{"formula": "trigonal SrPdIn", "sg": "P31m", "case": "neutral In vacancy, relative to the pure elements, supercell of 27 atoms", "xc": "r2SCAN meta-GGA", "defect formation energy [eV]": 1.36}